Calculated properties

Compound & Space group & System & Method & Remark & Result & measured \\
\hline
LaMn2As2 & I4/mmm & - & r²SCAN + spin-orbit coupling & - & magnetocrystalline anisotropy K 0.10 MJ/m³; anisotropy energy E_ani 0.032 meV per magnetic atom & - \\
LaIrF6 & P-31c, No. 163 & 193Ir Mössbauer spectroscopy & r²SCAN & - & QS(Ir) 0.29 mm/s; EFG tensor eigenvalue V_zz for Ir 1.86 ×10²¹ V/m²; iridium electric field gradient (EFG) asymmetry parameter 0.00 & - \\
Ra2Te3 & P-1, No. 2 & - & r²SCAN+rVV10 shifted to the HSE06 gap & - & optical constant n at 589 nm 3.82 & - \\
TiF2 & Pc & - & r²SCAN+U+rVV10 & - & energy above the hull (EAH) 348 meV atom⁻¹; density ρ 3.93 g cm⁻³ & TiF2 (phase not stated): density = 3.79 g/cm³ (powder, 298 K) \\
monoclinic As2Te3 (100) with a matlockite-type PbBrF (001) overlayer & - & - & r²SCAN+rVV10 with HSE06 band edges & this method missed its lab check & CBO (PbBrF relative to As2Te3) -0.14 eV & - \\
PtBi2Te & Pnma, No. 62 & - & r²SCAN+rVV10 & - & EFG tensor eigenvalue V_zz for Pt -8.90 ×10²¹ V/m²; platinum electric field gradient (EFG) asymmetry parameter 0.58 & - \\
monoclinic gallium(III) oxide & - & Nb-for-Ga substitution, site 4i at 0.34 0 0.19 & r²SCAN with HSE06 band edges & further charges may be stable & E_c − ε(+2/+1) 1.06 eV & - \\
Mg2Au2Zn & Immm, No. 71 & - & r²SCAN & - & absolute value of the nuclear quadrupole coupling constant of gold 313 MHz; highest nuclear quadrupole resonance frequency of gold 171 MHz & - \\
Ca4TiN4 & P-1, No. 2 & - & r²SCAN + spin-orbit coupling & - & intrinsic σ/τ along the most conductive axis at 900 K 7e-05 ×10¹⁸ per Ω m s; second-largest principal value of intrinsic σ/τ at 900 K 4.8e-05 ×10¹⁸ per Ω m s; electrical conductivity divided by relaxation time (undoped, third-best conducting axis, 900 K) 3e-05 ×10¹⁸ per Ω m s & - \\
Sr5Pd2Au & I4/mcm, No. 140 & - & r²SCAN & - & electron count per formula unit in the interstitial region 0.09 & - \\
NiRh2Pt & I-4m2, No. 119 & - & r²SCAN + spin-orbit coupling & - & orbital moment of Pt for c-axis magnetisation 0.038 Bohr magnetons; orbital magnetic moment of nickel with spins along [110] 0.040 Bohr magnetons; orbital magnetic moment of platinum with spins along [110] 0.040 Bohr magnetons & - \\
Zr3NiPtAuZn3 & P-6, No. 174 & - & r²SCAN & - & EFG tensor eigenvalue V_zz for Pt 39.7 ×10²¹ V/m²; platinum electric field gradient (EFG) asymmetry parameter 0.00; EFG tensor eigenvalue V_zz for Au 17.6 ×10²¹ V/m²; gold electric field gradient (EFG) asymmetry parameter 0.00 & - \\
tantalum dioxide & I4_1/a, No. 88 & conduction-band electrons & r²SCAN + spin-orbit coupling & The undoped crystal's own electrons and holes change the coefficient by 10 μV/K or more up to 10¹⁹ per cm³ at 600 K and up to 10²⁰ at 900 K, and the second set's often at heavier doping and lower temperature too. Those values hang on the gap, and on giving electrons and holes the same relaxation time. r2SCAN usually makes a gap too narrow. HSE06 gives these bands a gap of 1.32 eV & maximum PF/τ at 300 K 21 ×10¹⁰ W/(m K² s); maximum PF/τ at 600 K 40 ×10¹⁰ W/(m K² s); maximum PF/τ at 900 K 46 ×10¹⁰ W/(m K² s) & - \\
strontium nickelate & P6_3mc, No. 186 & holes in the valence band & HSE06 + spin-orbit coupling & - & maximum PF/τ at 300 K 15 ×10¹⁰ W/(m K² s); maximum PF/τ at 600 K 41 ×10¹⁰ W/(m K² s); maximum PF/τ at 900 K 53 ×10¹⁰ W/(m K² s) & - \\
cubic PbSe (100) with a monoclinic XeF3 (010) overlayer & - & - & r²SCAN+rVV10 with HSE06 band edges & this method missed its lab check & CBO (XeF3 relative to PbSe) 2.27 eV & - \\
KNa2AuS2 & Pnnm, No. 58 & 197Au Mössbauer spectroscopy & r²SCAN+rVV10 & - & QS(Au) -5.94 mm/s; EFG tensor eigenvalue V_zz for Au -56.0 ×10²¹ V/m²; gold electric field gradient (EFG) asymmetry parameter 0.01 & - \\